First-principles data

We ran dielectric-dependent range-separated hybrid r2SCAN on Cr_ad on free-standing ML 2H-MoS$_2$ (remark: such values missed their lab check) and found that its (0/+1) CTL above the VBM is 1.77 eV, its (0/+1) CTL below the CBM is 0.98 eV and its CTL (+1/0) w.r.t. vacuum is -4.89 eV. When Pd on Si's site in β-Si3N4 (P63/m) is calculated with r2SCAN with HSE06 band edges (remark: less sure for a partly filled d or f shell; a charge may not be stable; the carriers may be the host's own; the host's gap may be too narrow), the (+1/+2) CTL above the VBM is 0.08 eV and the (+1/+2) CTL below the CBM is 5.69 eV. When the point defect H$_{\mathrm{i}}$ in wurtzite AlN (P6$_3$mc) (net spin 0 μB at charge +1 and 1 μB at charge 0, in a metastable form at charge 0) is calculated with DD-r2SCAN (remark: one charge is never the lowest (negative U)), the (0/+1) CTL above the VBM is 5.53 eV and the (0/+1) CTL below the CBM is 1.11 eV. When an adatom of Ti on the Se face on free-standing monolayer MoSSe (Janus 2H) is calculated with hybrid DFT (HSE06) (remark: the same atoms are lower as another defect; such values missed their lab check), the (0/+1) CTL above the VBM is 1.36 eV, the (0/+1) CTL below the CBM is 0.74 eV, the CTL (+1/0) w.r.t. vacuum is -4.71 eV, the (-1/0) CTL above the VBM is 2.22 eV, the (-1/0) CTL below the CBM is -0.12 eV and the CTL (0/-1) w.r.t. vacuum is -3.84 eV. We ran hybrid DFT (HSE06) on the point defect C$_{\mathrm{i}}$ in orthorhombic HfO$_2$ (Pca2$_1$) (remark: a lower state may be missing; the host's gap may be too narrow; this method missed its lab check) and found that its (+2/+4) CTL above the VBM is 2.63 eV and its (+2/+4) CTL below the CBM is 3.44 eV. In experiments on GaN (P63mc), the defect level above the valence band is 1.8 eV (for Mn, acceptor ionization energy) and the defect level below the conduction band is 1.9 eV (film, for Mn, acceptor, optical threshold, approximate, optical absorption). When the point defect Mn$_{\mathrm{Ga}}$ in wurtzite GaN (P6$_3$mc) (net spin 4 μB at charge 0 and 5 μB at charge -1) is calculated with hybrid DFT (HSE06), the (-1/0) CTL above the VBM is 1.61 eV and the (-1/0) CTL below the CBM is 1.60 eV. When the (W$_{\mathrm{In}}$–N$_{\mathrm{O}}$) defect complex in monoclinic InGaZnO$_4$ (P2/m) (with its cations ordered, in its lowest form at each charge) is calculated with DFT (r2SCAN) (remark: not checked against measurements), the (+1/+2) CTL above the VBM is 1.65 eV, the rate of change with pressure of E$_T$ − E$_V$ for the (+2/+1) level is -24 meV/GPa and the pressure coefficient of the depth of the (+2/+1) charge transition level below the conduction band edge is 43 meV/GPa. When N_O in amorphous In-Ga-Zn-O (In:Ga:Zn = 10:1:1) (mean over 3 sites with 4 In around the replaced O) is calculated with hybrid DFT (HSE06) (remark: a learned potential made the glass; not checked against measurements, and a related check on crystals missed), the (-1/+1) CTL above the VBM is 1.51 eV. When Si (Fd-3m) is measured, the defect level below the conduction band is 0.22 eV (for Ta, acceptor). We ran hybrid DFT (HSE06) on the point defect Ta$_{\mathrm{Si}}$ in Si-I (in its lowest form at each charge) and found that its (-1/0) CTL above the VBM is 0.78 eV, its rate of change with pressure of E$_T$ − E$_V$ for the (0/-1) level is -4 meV/GPa and its pressure coefficient of the depth of the (0/-1) charge transition level below the conduction band edge is -14 meV/GPa. When C interstitial inside the layer of free-standing monolayer 2H-MoTe$_2$ is calculated with r2SCAN+rVV10 (remark: the carrier is lower when delocalised; such values missed their lab check), the (-1/0) CTL above the VBM is 1.59 eV, the (-1/0) CTL below the CBM is -0.41 eV, the CTL (0/-1) w.r.t. vacuum is -3.49 eV, the (-2/-1) CTL above the VBM is 1.68 eV, the (-2/-1) CTL below the CBM is -0.51 eV and the CTL (-1/-2) w.r.t. vacuum is -3.40 eV. When the point defect Cu$_{\mathrm{Y}}$ in cubic Y$_2$O$_3$ (Ia$\bar{3}$) (on the 8a site with 6 O neighbours at a mean 2.28 Å) is calculated with hybrid DFT (HSE06) (remark: less sure for a partly filled d or f shell; a charge may not be stable; the host's gap may be too narrow; this method missed its lab check), the (0/+1) CTL above the VBM is 0.51 eV and the (0/+1) CTL below the CBM is 5.14 eV. When a vacancy of Se beside a vacancy of Se across the layer in free-standing monolayer SnSe (puckered) is calculated with r2SCAN+rVV10 with spin–orbit coupling (remark: the same atoms are lower as another defect; an unsure charge correction; such values missed their lab check), the (-2/-1) CTL above the VBM is 1.23 eV, the (-2/-1) CTL below the CBM is 0.07 eV and the CTL (-1/-2) w.r.t. vacuum is -3.42 eV. When S on O's site in bixbyite In2O3 (Ia-3) (net spin 0 μB at charge +2 and 1 μB at charge +1) is calculated with hybrid DFT (HSE06) (remark: one charge is never the lowest (negative U)), the (+1/+2) CTL above the VBM is 2.08 eV and the (+1/+2) CTL below the CBM is 0.53 eV. We ran r2SCAN with HSE06 band edges on the point defect B$_{\mathrm{O}}$ in zircon-type HfSiO$_4$ (remark: the host's gap may be too narrow) and found that its (-3/-2) CTL above the VBM is 5.70 eV and its (-3/-2) CTL below the CBM is 1.54 eV. When a vacancy of Sn beside a vacancy of S in free-standing monolayer 1T-SnS2 is calculated with dielectric-dependent range-separated hybrid r2SCAN (remark: one charge is never the lowest in HSE06 (negative U); such values missed their lab check), the (+1/+2) CTL above the VBM is 1.62 eV, the (+1/+2) CTL below the CBM is 1.96 eV, the CTL (+2/+1) w.r.t. vacuum is -6.40 eV, the (0/+1) CTL above the VBM is 1.52 eV, the (0/+1) CTL below the CBM is 2.06 eV and the CTL (+1/0) w.r.t. vacuum is -6.50 eV. We ran DD-RSH-CAM on Ta on B's site in h-BN (P63/mmc) (remark: spin-orbit coupling matters here, and is left out; less sure for a partly filled d or f shell) and found that its (+1/+2) CTL above the VBM is 2.58 eV, its (+1/+2) CTL below the CBM is 4.15 eV, its (0/+1) CTL above the VBM is 3.80 eV, its (0/+1) CTL below the CBM is 2.93 eV, its (-1/0) CTL above the VBM is 5.22 eV and its (-1/0) CTL below the CBM is 1.51 eV. When interstitial Li in InAl7N8 (Cm) (an ordered alloy) is calculated with HSE06 + a hydrogenic model with r2SCAN's band mass (remark: a lower state may be missing; the host's gap may be too narrow; this method missed its lab check), the (0/+1) CTL above the VBM is 4.50 eV and the (0/+1) CTL below the CBM is 0.05 eV. We ran hybrid DFT (HSE06) on the (H$_{\mathrm{i}}$–O$_{\mathrm{C}}$) defect complex in 4H-SiC (in its lowest form at each charge) (remark: the pair may not be bound; not checked against measurements) and found that its (+1/+3) CTL above the VBM is 0.39 eV, its rate of change with pressure of E$_T$ − E$_V$ for the (+3/+1) level is 7 meV/GPa and its pressure coefficient of the depth of the (+3/+1) charge transition level below the conduction band edge is -5 meV/GPa. When the point defect Rh$_{\mathrm{C}}$ in cubic C (Fd$\bar{3}$m) is calculated with G0W0@r2SCAN + r2SCAN relaxation energies (remark: less sure for a partly filled d or f shell; the host's gap may be too narrow; not converged with the cell's size; not checked against measurements), the (0/+1) CTL above the VBM is 3.21 eV and the (-1/0) CTL above the VBM is 4.67 eV. When a neighbouring pair of S vacancies, one in the top and one in the bottom S sublayer, in free-standing monolayer 1T-ZrS$_2$ is calculated with dielectric-dependent range-separated hybrid r2SCAN (remark: a shallow level, mostly set by the cell's size; depends on the cell's size; such values missed their lab check), the (+1/+2) CTL above the VBM is 1.85 eV, the (+1/+2) CTL below the CBM is 1.00 eV and the CTL (+2/+1) w.r.t. vacuum is -5.65 eV. We ran r2SCAN+rVV10 on interstitial Si inside the layer in free-standing monolayer 2H-WS2 (remark: the same atoms are lower as another defect; such values missed their lab check) and found that its (0/+1) CTL above the VBM is 0.28 eV, its (0/+1) CTL below the CBM is 1.69 eV, its CTL (+1/0) w.r.t. vacuum is -5.67 eV, its (-1/0) CTL above the VBM is 2.03 eV, its (-1/0) CTL below the CBM is -0.05 eV and its CTL (0/-1) w.r.t. vacuum is -3.93 eV. When substitutional W on the Si site in freestanding WSi$_2$N$_4$ monolayer is calculated with dielectric-dependent range-separated hybrid r2SCAN (remark: an unsure charge correction; such values missed their lab check), the (-2/-1) CTL above the VBM is 3.46 eV, the (-2/-1) CTL below the CBM is -0.21 eV and the CTL (-1/-2) w.r.t. vacuum is -2.33 eV. When Hf on Se's site in free-standing monolayer 2H-WSe2 is calculated with r2SCAN+rVV10 with spin–orbit coupling (remark: such values missed their lab check), the (0/+1) CTL above the VBM is -0.18 eV, the (0/+1) CTL below the CBM is 1.59 eV and the CTL (+1/0) w.r.t. vacuum is -5.27 eV. When the point defect N$_{\mathrm{O}}$ in β-Ga$_2$O$_3$ (C2/m) (on the O site with 3 Ga neighbours at a mean 1.91 Å, net spin 0 μB at charge +3 and 1 μB at charge +2, in a metastable form at charge +3) is calculated with HISS (remark: one charge is never the lowest (negative U); a lower electronic state was found; this method missed its lab check), the (+2/+3) CTL above the VBM is 1.18 eV and the (+2/+3) CTL below the CBM is 4.21 eV. When S on Se's site in free-standing monolayer GaSe is calculated with rev-vdW-DF2 (remark: such values missed their lab check), the (-2/0) CTL above the VBM is 2.82 eV, the (-2/0) CTL below the CBM is -0.96 eV and the CTL (0/-2) w.r.t. vacuum is -3.19 eV. We ran dielectric-dependent range-separated hybrid r2SCAN on C_Se in a penta-PdSe$_2$ single layer without substrate (remark: such values missed their lab check) and found that its (-1/0) CTL above the VBM is 2.42 eV, its (-1/0) CTL below the CBM is 0.39 eV and its CTL (0/-1) w.r.t. vacuum is -3.88 eV. We ran DD-RSH-CAM on the point defect Bi$_{\mathrm{Ti}}$ in anatase TiO$_2$ (remark: spin-orbit coupling matters here, and is left out; this method missed its lab check) and found that its (-1/+1) CTL above the VBM is 3.22 eV and its (-1/+1) CTL below the CBM is 1.44 eV. When the (O$_{\mathrm{i}}$–H$_{\mathrm{i}}$) defect complex in corundum (Al$_2$O$_3$) (in its lowest form at each charge) is calculated with hybrid DFT (HSE06) (remark: not checked against measurements), the (-1/+1) CTL above the VBM is 3.54 eV, the rate of change with pressure of E$_T$ − E$_V$ for the (+1/-1) level is 5 meV/GPa and the pressure coefficient of the depth of the (+1/-1) charge transition level below the conduction band edge is 46 meV/GPa. When the point defect Mg$_{\mathrm{W}}$ in monoclinic WO$_3$ (P2$_1$/c) is calculated with r2SCAN with HSE06 band edges (remark: a charge may not be stable; the carriers may be the host's own; the host's gap is unsure; the carriers probably lie mostly on the host's atoms), the (+1/+2) CTL above the VBM is 0.21 eV and the (+1/+2) CTL below the CBM is 2.89 eV. When interstitial Si in wurtzite CdSe (P63mc) is calculated with hybrid DFT (HSE06) (remark: a lower state may be missing; spin-orbit coupling matters here, and is left out; this method missed its lab check), the (0/+1) CTL above the VBM is 1.54 eV and the (0/+1) CTL below the CBM is 0.05 eV. When Sn-doped puckered SnS monolayer, Sn on the S sublattice, free-standing is calculated with hybrid DFT (HSE06) (remark: the same atoms are lower as another defect; an unsure charge correction; such values missed their lab check), the (+1/+2) CTL above the VBM is 0.64 eV, the (+1/+2) CTL below the CBM is 1.60 eV and the CTL (+2/+1) w.r.t. vacuum is -4.57 eV. When Mg on Sc's site in ScAl7N8 (Cm) (an ordered alloy) is calculated with DD-RSH-CAM (remark: a lower state may be missing; this method missed its lab check), the (0/+1) CTL above the VBM is 0.83 eV, the (0/+1) CTL below the CBM is 5.18 eV, the (-1/0) CTL above the VBM is 1.44 eV and the (-1/0) CTL below the CBM is 4.57 eV.